Calculated properties

compound  case  theory  remark  infrared intensity per cell for polarization perpendicular to the surface [km/mol]
(101) surface of α-cristobalite SiO2 with 4.9 Q³ silanols/nm²  band of the wag of CH2 bonded to C and O (the higher in wavenumber of 2 such; one mode per cell) at the reacting site after the step O-HfCl3* + glycol → O-HfCl2(OCH2CH2OH)* + HCl (earlier: HfCl4 binds at O-H and loses Cl as HCl), slab model with a cell area of 1.6 nm²  DFT-PBEsol  not checked against measurements; another conformer than in r2SCAN+rVV10; the product may have lower forms  0.9